With rVV10, we obtain for Co4S3OCl4 (P3m1) a lowest ω_opt(Γ) (< 0 if imaginary) of 150.7 cm^-1. Calculations on Au3Ag3Al2 (#189) with EAM (force field) yield a lowest ω_opt(Γ) (< 0 if imaginary) of 29.96 cm^-1.